aqueous [In(C6H4O2)2(H2O)2]⁻, octahedral, singlet, ligand bound by 4 phenolic O; ligand, in any protonation state: catecholate by B3LYP-D4/C-PCM with 12 explicit outer waters => mean bond length from In to the ligand's phenolic O 2.153 Å, mean bond length from In to water 2.302 Å, number of hydrogen bonds donated to the outer waters 4, number of hydrogen bonds accepted from the outer waters 8